First-principles data

crystal  system  functional  remark  dissociation energy at 0 K [eV]
the gas-phase dissociation AlMe3(NCMe)⁻ → AlMe2(NCMe)⁻ + CH3  NCMe: acetonitrile  ωB97M-V//ωB97X-D3(BJ)  not checked against measurements  3.16
the gas-phase dissociation YCl2(NEtMe)⁻ → YCl2⁻ + NEtMe  -  ωB97M-V//ωB97X-D3(BJ)  not checked against measurements  3.14
the gas-phase dissociation ZrF4(NH3)⁺ (in loosely held pieces) → ZrF3(NH3) + F⁺  -  ωB97M-V//ωB97X-D3(BJ)  not checked against measurements  13.78
gas-phase dissociation FeI2(CO)2⁺ (rearranged) → FeI2(CO)⁺ (rearranged) + CO  -  ωB97M-V//ωB97X-D3(BJ)  not checked against measurements; spin-contaminated  0.88
the gas-phase dissociation In(vinyl)3⁺ → In(vinyl)2 + C2H3⁺  -  ωB97M-V//ωB97X-D3(BJ)  not checked against measurements  3.30
gas-phase dissociation GeCl3(OPh)⁺ → GeCl2(OPh)⁺ + Cl  -  ωB97M-V//ωB97X-D3(BJ)  not checked against measurements  3.52
gas-phase dissociation Ru(Me-amd)⁺ → Ru⁺ + Me-amd  Me-amd: N,N'-dimethylacetamidinato  ωB97M-V//ωB97X-D3(BJ)  not checked against measurements; an atom's spin-orbit lowering may be too small  4.10
loss of Br⁻ from gaseous PbBr⁻ leaving a neutral Pb atom  -  ωB97M-V//ωB97X-D3(BJ)  not checked against measurements; an atom's spin-orbit lowering may be too small  0.78
gas-phase dissociation Ti(OEt)⁻ → Ti⁻ + OEt  -  ωB97M-V//ωB97X-D3(BJ)  not checked against measurements; a structure keeps a stray imaginary mode  4.49
gas-phase Cl atom loss from BiCl⁺ to form Bi⁺  -  ωB97M-V//ωB97X-D3(BJ)  not checked against measurements; an atom's spin-orbit lowering may be too small  2.17
gas-phase dissociation n-C4F9⁺ → n-C3F7 + CF2⁺  parent molecule: nonafluorobutyl radical  ωB97M-V//ωB97X-D3(BJ)  not checked against measurements  4.70
dissociation of RhCl(CO)⁺ into RhCl and CO⁺ in the gas phase  -  ωB97M-V//ωB97X-D3(BJ)  not checked against measurements  6.81